Crystal & Symmetry & Functional & Remark & Result \\
\hline
Ca$_{2}$YZn$_{9}$ & R$\bar{3}$m & DFT (r2SCAN) & - & average volume of calcium atoms by Bader partitioning 13.9 Å³; average volume of yttrium atoms by Bader partitioning 17.4 Å³; average volume of zinc atoms by Bader partitioning 18.9 Å³ \\
Fe2Ti3Nb(PO4)6 & P1 & r²SCAN+U & - & magnetization M 0.00 μB/atom \\
CsCuBr2Cl & I4/mmm & hybrid DFT (HSE06) & - & computed smallest direct gap 0.42 eV; computed SOC-corrected band gap 0.38 eV; computed minimum vertical band gap in the presence of SOC 0.42 eV \\
AmGe$_{2}$VO$_{7}$ & C2 & r²SCAN+U & - & energy above the hull (EAH) 34 meV per atom; theoretical density 6.45 g cm⁻³; heat of formation with spin-orbit effects included -2.383 eV per atom \\
Rb$_{5}$Nb$_{3}$OF$_{18}$ & I4cm & DFT (r2SCAN) & - & 4p orbital population per Rb atom (occupied states) 6.0; centre of gravity of the occupied Rb 4p states with respect to the top of the valence band -6.57 eV; 4d orbital population per Nb atom (occupied states) 2.2; centre of gravity of the occupied Nb 4d states with respect to the top of the valence band -3.32 eV; 2p orbital population per O atom (occupied states) 4.8; centre of gravity of the occupied O 2p states with respect to the top of the valence band -1.29 eV \\
Fe$_{6}$GaGe & P4/mmm & DFT (r2SCAN) & elastically unstable & theoretical density 8.19 g cm⁻³ \\
Fr$_{2}$LiAcBr$_{6}$ & Fm$\bar{3}$m & hybrid DFT (HSE06) & - & computed smallest direct gap 5.36 eV; computed SOC-corrected band gap 5.26 eV; computed minimum vertical band gap in the presence of SOC 5.26 eV \\
AgVBr$_{4}$ & C2/c & hybrid DFT (HSE06) & - & computed E$_{g}$ 1.86 eV \\